compound	symmetry	theory	net magnetization [Bohr magnetons per atom]	experimental value
CrV3Se6	P-1, no. 2	r2SCAN	0.90	-
copper oxyselenite	P21/c, no. 14	r2SCAN	0.00	Cu2O(SeO3) (P213): saturation moment per atom = 0.151 μB (single crystal, 5 K, magnetometry)
Cs2Cu3HfF12	R-3m	r2SCAN	0.06	-
AgFeP2O7	P21/c, no. 14	r2SCAN+U	0.00	-
Sr2Ti2As2OF2	I4/mmm, no. 139	r2SCAN	0.00	-
inverse weberite MnFeF5·2H2O	-	r2SCAN+U	0.00	saturation moment per atom = 0.192 μB (powder, spontaneous moment, low temperature, magnetization)
In2CrF6	P-1, no. 2	r2SCAN+U	0.00	-
CrSiF6	P-1, no. 2	r2SCAN+U	0.50	-